{"compound": "Al6Cu4PtIrCo4", "space_group": "Fmm2", "method": "r²SCAN", "remark": "doubtful: it includes the strain energy of another functional's geometry", "ΔH_mix relative to Co2PtCu2Al3 (Pmm2) and Co2IrCu2Al3 (Pmm2) [meV/atom]": 13.86}